Q: What does HISS give for monoclinic Zn$_{4}$CdS$_{2}$Te$_{3}$ [Cm, no. 8]?
A: The computed band-gap energy is 2.22 eV.

Task: estimate the DFT-HSE06 result for rhombohedral GaAl$_{15}$Co$_{4}$Rh$_{4}$Ir$_{8}$ [R3m, no. 160].
Answer: mean density of states in a window of roughly ±0.4 eV centred on E$_{F}$ 0.264 states/eV per atom